DFT results

Ru/Ag(2 ML)/W(110) (single adatom, pseudomorphic film) was studied in r2SCAN+rVV10 (remark: the adatom is partly embedded, or the surface buckles under it; probably depends on the cell's size; the added element's arrangement is assumed), where its distance to the nearest Ag atom (at its lowest site) equals 2.68 Å, its height above the clean surface's outermost atom (at its lowest site) equals 1.92 Å, its Bader charge (at its lowest site) equals 0.11 e and its magnitude of its Hirshfeld spin moment (at its lowest site) equals 2.68 μB. a molybdenum adatom on silver (111) was studied in r2SCAN+rVV10, where its distance to the nearest Ag atom (at the easiest hop's saddle) equals 2.76 Å, its height above the clean surface's outermost atom (at the easiest hop's saddle) equals 2.21 Å, its Bader charge (at the easiest hop's saddle) equals 0.37 e and its magnitude of its Hirshfeld spin moment (at the easiest hop's saddle) equals 4.67 μB. Within r2SCAN+rVV10, an isolated W adatom on one Ag layer pseudomorphic with Ru(0001) (remark: the added element's arrangement is assumed) is found to have a distance to the nearest Ag atom (at the easiest hop's saddle) of 2.71 Å, a height above the clean surface's outermost atom (at the easiest hop's saddle) of 2.21 Å, a Bader charge (at the easiest hop's saddle) of 0.28 e and a magnitude of its Hirshfeld spin moment (at the easiest hop's saddle) of 4.26 μB. Within r2SCAN+rVV10, an isolated W adatom on one Ag layer pseudomorphic with Mo(110) (remark: the clean slab's structure differs between functionals; the added element's arrangement is assumed) is found to have a distance to the nearest Ag atom (at the easiest hop's saddle) of 2.67 Å, a height above the clean surface's outermost atom (at the easiest hop's saddle) of 2.14 Å, a Bader charge (at the easiest hop's saddle) of 0.24 e and a magnitude of its Hirshfeld spin moment (at the easiest hop's saddle) of 4.19 μB.